We ran HISS on ZnRhF6 (R-3) (+1.6% biaxial strain in the (0001) plane) and found that its volume is 13 Å³/atom.
We ran DFT (r2SCAN) on YSc6GaN8 (Cmmm) and found that its hole mass (harmonic mean over directions) is 0.379 m_e.
When Cu₄TaNb₃O₁₂ (C2) is calculated with DFT-PBEsol, the formation energy is -2.0 eV/atom.
When LuScSe₂ (R-3m) is calculated with DFT-PBEsol, the bulk modulus is 91 GPa.
We ran DFT (r2SCAN) on Ba₂ZnSbO₆ (Fm-3m) (on the lattice of Ba2MgSbO6) and found that its density of states within about 0.2 eV of the Fermi level is 0.971 states/eV per atom.
We ran PBEsol+DMFT on Ta2NbIn (P4/mmm) (on the lattice of Zr2NbIn) and found that its computed band gap is 0.0 eV.
We ran DFT-PBEsol on Ti4In (Immm) and found that its density of states within about 0.4 eV of the Fermi level is 1.309 states/eV per atom.
We ran PET-OMat-S (machine-learned potential) on GaAl₄P₄Sb (R3m) and found that its volume is 22 Å³/atom.
We ran DFT (r2SCAN) on AlBN2 (P-4m2) (at 2 GPa) and found that its lattice constant a is 2.790 Å, its lattice constant c is 8.183 Å, its density is 3.430 g/cm³, its mean distance to the nearest neighbour is 1.709 Å, its shortest distance from Al to its first shell of neighbours is 1.825 Å and its longest distance from Al to its first shell of neighbours is 1.832 Å.
We ran hybrid DFT (HSE06) on ScAg4 (I4/m) and found that its computed band gap is 0.0 eV.
We ran DFT-PBEsol on K₂Na₂HgAs₂ (R-3m) and found that its mean electron effective mass is 0.23 m_e.
We ran hybrid DFT (HSE06) on Ca₂HfSe₄ (I4/mmm) and found that its formation energy is -1.6 eV/atom.